When LiIn2BiI6 (No. 146) is calculated with vdW-DF3-opt2, the formation energy is -0.86 eV/atom.

When AgGaSeTe (No. 24) is calculated with DFT-PBEsol (remark: without LO-TO splitting), the highest zone-center phonon frequency is 222 cm-1.